Simulation summary

1. intermetallic RhPd (R-3m, no. 166): r²SCAN interband ε2 (3 eV) 14, interband ε2 (5 eV) 3.9
2. thallium tin selenide (Tl4SnSe3) (I4/mcm, no. 140): r2SCAN+rVV10 interband ε2 (3 eV) 25, interband ε2 (5 eV) 7.9
3. LiYCu2As2 (P-3m1): r²SCAN interband ε2 (0.5 eV) 0.81, interband ε2 (0.75 eV) 6.0, interband ε2 (1 eV) 13, interband ε2 (1.25 eV) 18, interband ε2 (1.5 eV) 19, interband ε2 (2 eV) 16
4. strontium palladium arsenide (Sr2Pd2As) (C2/m, no. 12): r2SCAN+rVV10 interband ε2 (0.5 eV) 51, interband ε2 (0.75 eV) 25, interband ε2 (1 eV) 19, interband ε2 (1.25 eV) 15, interband ε2 (1.5 eV) 10, interband ε2 (2 eV) 11